DFT results

Task: estimate the r2SCAN+rVV10 result for trigonal GdGaCl (P-3m1, trigonal).
Answer: K_0 37 GPa

Q: What does DFT (r2SCAN) give for cubic ordered Hf0.25Zr0.75N (Pm-3m, cubic)?
A: The volume is 12 Å3/atom.

Task: estimate the r2SCAN+U result for triclinic BiCoO(AsO4) (P-1, triclinic).
Answer: maximum local moment m_max 2.60 Bohr magnetons, magnetization 0.00 T and E(lowest non-FM order) − E(FM) -4 meV per magnetic atom

Q: What does r2SCAN+rVV10 give for tetragonal ordered Ge0.5Si0.5S2 (I-4, tetragonal)?
A: The highest principal lattice thermal conductivity (LTC) at 300 K from an r2SCAN phonon BTE calculation is 11.41 W/m-K.